Computed values

Formula & Space group & Method & Result \\
\hline
CrMnRuSi & F$\bar{4}$3m, cubic & DFT (r2SCAN) & Cr 3d projected DOS at the Fermi level (states/eV per Cr atom) 0.68; Mn 3d projected DOS at the Fermi level (states/eV per Mn atom) 0.31; Ru 4d projected DOS at the Fermi level (states/eV per Ru atom) 0.79; Si 3p projected DOS at the Fermi level (states/eV per Si atom) 0.12 \\
Sr$_2$Mg$_{15}$Zn$_2$ & R$\bar{3}$m, rhombohedral & DFT (r2SCAN) & Sr 4d projected DOS at the Fermi level (states/eV per Sr atom) 1.16; Zn 3d projected DOS at the Fermi level (states/eV per Zn atom) 0.003 \\